DFT results

HSE06 on r2SCAN geometries predicts that an O atom (bonded to 1 Ga and 2 Zn; 3.23 Å from the defect) at interstitial H (charge -1; as a hydroxyl; nearest metals Zn at 2.3 Å, Ga at 2.3 Å, Ga at 2.5 Å, Ga at 2.6 Å and Zn at 2.9 Å) in amorphous InGaZnO$_{4}$ (a-InGaZnO$_{4}$) (remark: such values missed their lab check; a learned potential made the glass; it may ionize in a larger cell; metals trap two of the electrons, and in HSE06 such forms are almost never as stable as charge +1) has a C_Q(¹⁷O) of 4.56 MHz.